Simulation summary

crystal; case; method; remark; result
the reaction Me-amd* → CH3NC(CH3)NCH2* + H* on Sc/Si-terminated ScSi(010) (axes c < a < b); Me-amd: N,N'-dimethylacetamidinate; harmonic transition-state theory on rev-vdW-DF2; this method missed its lab check on barriers; "log10 k_fwd (s⁻¹) at 200 °C -0.4; log10 k_fwd (s⁻¹) at 300 °C 1.9; log10 k_fwd (s⁻¹) at 400 °C 3.6; log10 of the backward rate constant in site⁻¹ s⁻¹ at 300 °C and unit coverages 5.0"
surface reaction AlBrCl2* → AlBrCl* + Cl* on aluminum-terminated D023-ZrAl3(110); -; harmonic transition-state theory on optB88-vdW//rev-vdW-DF2; the same calculation in rev-vdW-DF2 missed its lab check on barriers; "log10 k_fwd (s⁻¹) at 200 °C 11.5; log10 k_fwd (s⁻¹) at 300 °C 11.7; log10 k_fwd (s⁻¹) at 400 °C 11.9; log10 of the backward rate constant in site⁻¹ s⁻¹ at 300 °C and unit coverages 11.2; log10 of the reaction probability per incident gas molecule at 300 °C 0.0"
the reaction TiO(CH3CH(CH3)O)3* → TiO(CH3CH(CH3)O)2* + CH3CH(CH3)O* on N/Ti-terminated TiN(100); -; harmonic transition-state theory on optB88-vdW//rev-vdW-DF2; the same calculation in rev-vdW-DF2 missed its lab check on barriers; "log10 k_fwd (s⁻¹) at 200 °C -2.1; log10 k_fwd (s⁻¹) at 300 °C 0.5; log10 k_fwd (s⁻¹) at 400 °C 2.3; log10 of the backward rate constant in site⁻¹ s⁻¹ at 300 °C and unit coverages 7.7"
reaction Al(C2H5)(acac)* → Al(acac)* + C2H5* on Al/Cu-terminated θ-CuAl2(101); acac: acetylacetonate; harmonic transition-state theory on r2SCAN+rVV10//rev-vdW-DF2; the same calculation in rev-vdW-DF2 missed its lab check on barriers; "log10 k_fwd (s⁻¹) at 200 °C 4.8; log10 k_fwd (s⁻¹) at 300 °C 6.2; log10 k_fwd (s⁻¹) at 400 °C 7.2; log10 of the backward rate constant in site⁻¹ s⁻¹ at 300 °C and unit coverages 9.6"